Calculated properties

Crystal  Symmetry  Case  Method  Remark  Hafnium-177 hyperfine interaction tensor eigenvalue closest to zero [MHz]  ¹⁷⁷Hf HFC principal value Aii (second largest in magnitude) [MHz]  ¹⁷⁷Hf A-tensor eigenvalue of largest magnitude [MHz]
HfO2  Pca21  Ti on Hf's site, charge +2, spin 1, about C1 symmetry, nucleus: Hf with 7 O at 2.10 to 2.22 Å, 3.26 Å from the atom with the most spin  HSE06  hardly checked against measurements for such a metal; a lower, rearranged state exists; the electron may be partly the host's own; the isotropic part lacks core polarization  -6.78  -7.00  -7.71